Calculated properties

Calculations on a surface N atom (bonded to 2 H and Al, and to B of the adsorbate; donating 3 H bonds to N; 0.2 Å above the adsorbate-free surface's top heavy atom) beside intact adsorbed BCl3 on AlN(0001) with 0.75 ML NH$_2$ and 0.25 ML NH$_3$ together capping every top Al atom (areal coverage of 1.00 per square nanometer) with r2SCAN ΔSCF on r2SCAN+rVV10 geometries (remark: its lab check passed, but had no case like this; the slab has an unscreened polarization field; the slab's own field lowers the top's lines by roughly 0.55 eV against the substrate's) yield a binding energy E$_b$ of the nitrogen 1s level with respect to the vacuum level of the surface without adsorbates (calibrated to one measured line) of 402.68 eV, a N 1s binding energy shift relative to the substrate peak of 1.98 eV and a N 1s BE shift from the substrate line (initial-state part only) of 1.33 eV.
With r2SCAN+rVV10//rev-vdW-DF2, we obtain for the reaction CH2NH2* → CH2* + NH2* on Si-terminated PtSi(011) (axes b < a < c) (remark: the same calculation in rev-vdW-DF2 missed its lab check) an activation energy (E$_a$) relative to the adsorbed reactant state of 0.76 eV.
With r2SCAN+rVV10//rev-vdW-DF2, we obtain for the reaction MoHCp(CO)3* + O* → MoH(CO)3* + cyclo[CH(O)CHCHCHCH]* on Mo(110) (remark: this method puts whole depositions too far uphill) an energy change of the surface reaction, each species adsorbed on its own of 1.37 eV.
Calculations on the vacancy-germanium pair (V$_\text{Si}$–Ge$_\text{Si}$) in diamond cubic elemental silicon (Fd$\bar{3}$m) (energetically preferred configuration in each charge state) with r2SCAN meta-GGA (remark: the spin is unsure) yield a relaxation volume of the defect with charge 0 of -17.7 Å3, a minimum dE_f/dε over defect orientations for biaxial tensile strain in the (001) plane, charge state 0 of 28 meV/%, an upper bound over defect orientations of the formation energy change per unit tensile biaxial strain in the (001) plane, defect charge 0 of 352 meV/%, a rate of change of the formation energy with uniaxial-stress tensile strain along [110], q = 0, lowest value over orientations of 12 meV/% and a rate of change of the formation energy with uniaxial-stress tensile strain along [110], q = 0, highest value over orientations of 167 meV/%.
With PBE0-D3(BJ)//ωB97X-D3(BJ), we obtain for H + IrF$_6$ → HF + IrF$_5$ (abstraction, gas phase) (remark: the same calculation in ωB97M-V missed its lab check on activation energies; spin-contaminated; part of the path wasn't followed, so the barrier may be higher; strong spin-orbit coupling is left out) a transition-state enthalpy relative to the separated reactants at 298 K for the triplet pathway of -10.2 kJ mol⁻¹.
With rev-vdW-DF2, we obtain for atomic C adsorbed on Ru(0001) precovered with 11.8 O per nm² (1.02 nm² cell) a net atoms-in-molecules (AIM) charge of the adsorbate of -0.44 e, a Δφ on adsorption of 0.14 eV and an upper end of the adsorbate's harmonic vibrational spectrum of 622 cm⁻¹.
With PBEsol + transition-state theory with r2SCAN vibrations, we obtain for Al_Zr-V_Zr pair in tetragonal zirconium trialuminide (Al$_3$Zr) (I4/mmm) (tetragonal D0₂₃ phase, Pearson symbol tI16) (remark: the same calculation in r2SCAN missed its lab check on diffusion in compounds; a lower path may exist) a log₁₀(D$_d$ / cm² s⁻¹) of the defect itself at 300 °C, perpendicular to the c axis of -30.0.
With RPBE, we obtain for cubic germanium (Ge) (Fd$\bar{3}$m) (stretched along [111] with all other stress components relaxed to a constant 2 GPa hydrostatic tension, stress and strain in excess of their hydrostatic values) a true tensile stress σ at ε = 15% of 8.60 GPa, a true tensile stress σ at ε = 16.2% of 8.47 GPa and a true tensile stress σ at ε = 17.5% of 8.14 GPa.
Calculations on the gas-phase reaction HfCl4 + Si(NH2)3 → HfCl3 + SiCl(NH2)3 (second reactant: a molecular model of a K centre, which is a threefold Si with an unpaired electron; surface modeled: silicon nitride) with r2SCAN-D4//ωB97X-D3(BJ) (remark: not checked against measurements; the saddle lies below the separated products; another of the model's groups binds in the highest saddle, which may lie too low; strong spin-orbit coupling is left out) yield an activation enthalpy ΔH‡ at 298 K for the doublet pathway from isolated reactants of -67.2 kJ mol⁻¹.
With PBE0-D3(BJ)//ωB97X-D3(BJ), we obtain for the gas-phase ligand exchange Ru(CH3)Cp(CO)2 + Si2H6 → RuHCp(CO)2 + CH3SiH2SiH3 (remark: not checked against measurements) an enthalpy of reaction at 298 K of -69.2 kJ mol⁻¹.
With PBEsol on r2SCAN geometries, we obtain for Ga on W's site in amorphous W2N (mean over sites) (remark: not checked against measurements; a learned potential made the glass; sites were chosen for an easy hop of the host's atom) a solute–vacancy binding energy for an adjacent W vacancy (positive = attraction) of 0.07 eV.
Calculations on the SiF$_3$CH$_3$/W(110) adsorption system with rev-vdW-DF2 (remark: this method missed its lab check on binding energies) yield a ΔG$_{ads}$ (harmonic approximation, 200 °C, 10 Pa) of 0.82 eV, a ΔG$_{ads}$ (harmonic approximation, 300 °C, 10 Pa) of 1.04 eV and a ΔG$_{ads}$ (harmonic approximation, 400 °C, 10 Pa) of 1.26 eV.
With r2SCAN meta-GGA, we obtain for an O atom (bonded to 1 Ga and 3 Zn; 2.86 Å from the defect) at an O vacancy holding two H (charge 0; as two H on metals; the missing O was bonded to 3 Zn; nearest metals Zn at 1.6 Å, Zn at 2.1 Å, Zn at 2.3 Å, Zn at 3.1 Å and In at 3.7 Å) in a-InGaZnO$_4$ (cooling rate 270 K/ps) (remark: such values missed their lab check; a learned potential made the glass) a ¹⁷O quadrupolar coupling constant C_Q of -3.12 MHz and an EFG tensor asymmetry of 0.79.
With r2SCAN+rVV10, we obtain for an unsupported (111) nanosheet comprising 5 cationic layers of orthorhombic Pbcn-Hf$_{0.5}$Zr$_{0.5}$O$_2$ (indices for lattice parameters 4.9, 5.7 and 5.2 Å, cation planes alternately Hf and Zr, ε$_{biaxial}$ = +3%, pristine surfaces) (remark: the same calculation in HSE06 missed its lab check; it may have no barrier to the lower form; only metastable; the k-mesh can miss a band edge) an IE from the bulk valence band edge (P⁺ face) of 7.42 eV and a bulk-based ionization potential (IP) of the negative polar face of 7.51 eV.
Calculations on the polar dissociation of an isolated SnCl$_3$(NSi$_2$H$_6$) molecule to SnCl$_2$(NSi$_2$H$_6$)⁺ and Cl⁻ by electron impact with r2SCAN-D4//ωB97X-D3(BJ) (remark: not checked against measurements) yield a minimum energy thermochemically required for the reaction at 0 K of 7.97 eV.
With RPBE//rev-vdW-DF2, we obtain for the transfer of one Cl atom from adsorbed Al(Me-amd)Cl$_2$ to the Al/Co-terminated CoAl(110) surface to give adsorbed Al(Me-amd)Cl (Me-amd: N,N'-dimethylacetamidinate) (remark: this method puts whole depositions too far uphill) an energy change of the surface reaction, each species adsorbed on its own of -0.77 eV.
With HSE06 on r2SCAN+rVV10 geometries, we obtain for rock-salt Al$_{0.83}$Sc$_{0.17}$N doped with 8.33 at.% In (cation basis) (zero pressure, one Al$_{36}$Sc$_8$In$_4$N$_{48}$ SQS) (remark: not checked against measurements) a valence-band-edge shift from the wurtzite phase, referenced to the anions of 0.86 eV and a CBO with respect to the wurtzite phase (anion-aligned, positive if higher than in wurtzite) of -0.08 eV.
With ωB97M-V//ωB97X-D3(BJ), we obtain for the gas-phase dissociative electron attachment e⁻ + EtPO3H2 → CH3CH2PO2OH + H⁻ (parent molecule: ethylphosphonic acid) (remark: not checked against measurements) a minimum energy thermochemically required for the reaction at 0 K of 4.09 eV.
With B2GP-PLYP-D3(BJ)//ωB97X-D3(BJ), we obtain for the gas-phase ion-pair formation e⁻ + RuS2 → RuS⁺ + S⁻ + e⁻ (remark: not checked against measurements; a ground state's spin is unsure) a minimum energy thermochemically required for the reaction at 0 K of 10.37 eV.
Calculations on single Sb atom on freestanding single-vacancy (SV) graphene, one C atom removed with RPBE on r2SCAN+rVV10 geometries (remark: the same calculation in r2SCAN+rVV10 missed its lab check) yield a depth of the deepest binding site below the free-atom energy (positive if bound) of 4.42 eV, an energy at the penetration transition state, referenced to the free atom of 1.32 eV, an energy of the most strongly bound site measured from the adatom state on the pristine sheet of -4.51 eV and a transition-state energy for passing through the sheet, relative to an adatom on the pristine sheet of 1.23 eV.
Calculations on an O atom (neighbours Ga at 1.84 Å (which has 4 O), Ga at 1.89 Å (4 O), In at 2.23 Å (5 O); 2.31 Å from the defect) at interstitial H (charge -1; as H on metal; nearest metals Ga at 1.6 Å, In at 1.8 Å, Ga at 3.3 Å, In at 3.3 Å and In at 3.5 Å) in amorphous InGaO_x (In/Ga = 1/1) with r2SCAN meta-GGA (remark: not checked against measurements; a learned potential made the glass; usually not the lowest form at this charge; includes a lasting rearrangement of the glass; without the cell's charged background, about 0.2 eV higher per unit of positive charge; with the core hole its sign may differ) yield a ΔE$_B$(O 1s, initial state) with respect to the pristine-film O average of -0.21 eV and an O 1s binding energy shift in the initial-state approximation, relative to the same atom without the defect of -0.60 eV.
With RPBE, we obtain for the Σ3 (110) twist grain boundary in CsCl-type RuAl (remark: not checked against measurements) a grain boundary energy of 0.610 J/m².
With RPBE//rev-vdW-DF2, we obtain for the reaction CH4* → CH3* + H* on Si-terminated ZrSi2(021) (axes c < a < b) an activation energy (E$_a$) relative to the adsorbed reactant state of 1.52 eV and an energy of the activated complex relative to the reactant in the gas phase of 1.57 eV.
With r2SCAN meta-GGA, we obtain for N on O's site in a stack of orthorhombic Hf0.5Zr0.5O2 between W(001) electrodes (1.8 Å from the electrode's outer plane at interface 2, at a site bonded to 1 W + 2 Zr, 7.5×10¹³ per cm²) (remark: one site in one model; only its sign was checked against measurements) a ΔΦ$_B$,n (> 0 when the effective work function increases) of -0.04 eV.